antipolar orthorhombic Pbca Hf₀.₅Zr₀.₅O₂ with a cerium cation fraction of 6.25%, epitaxially strained to the (111) plane of the polar phase at +1% biaxial strain, in its own lowest-energy orientation, single Hf₁₅Zr₁₅Ce₂O₆₄ SQS
functional: r2SCAN
remark: not checked against measurements
ΔE vs. polar Pca21 film: -5.8 meV per formula unit